Simulation summary

Formula  Space group  Case  Theory  Calculated band gap [eV]
Sn2Ag2Ba3  C2/m, no. 12  (010) surface plane, slab thickness = 4.9 Å  HSE06 hybrid DFT  0.00
Pd4HfMg3  P4/mmm, no. 123  -  MS-PBEl  0.00
FeCrMn2Mo2  C2/m, no. 12  -  HSE06 hybrid DFT  0.00
CuZnP2O7  C2/c  -  mBJ  2.69
CoScGe  P-62m, no. 189  (10-10) surface plane, slab thickness = 16.5 Å  GGA-PBEsol  0.00
BiLa2S  R-3m, no. 166  -  DFT-LDA  0.00
Co4Fe  P-3m1, no. 164  (0001) surface plane, slab thickness = 20.2 Å  GGA-PBEsol  0.00
Ir3Cr  Pmmn, no. 59  -  GGA-PBEsol  0.00